First-principles data

hexagonal ordered Ta0.5Nb0.5C (P-6m2) / LDA / unit-cell parameter a: 3.672 Å / c-axis lattice parameter: 4.365 Å
α-tungsten disilicide, Mo incorporated on the W sublattice, under -2.4% of biaxial strain in the (001) plane, 1 in 9 / PBE / unit-cell parameter a: 3.152 Å / c-axis lattice parameter: 7.936 Å / mean dopant-site bond length (CN = 10): 2.598 Å / atomic volume change ΔΩ/Ω0: -0.016 %
hexagonal MoAl5 (P6_322) / r²SCAN / density of electronic states g(E) within roughly 0.4 eV on either side of the Fermi level: 0.181 states/eV per atom
monoclinic BaSeS(010) surface (Cc), 7.4 Å film / PBE0@PBE / calculated minimum vertical band gap: 2.756 eV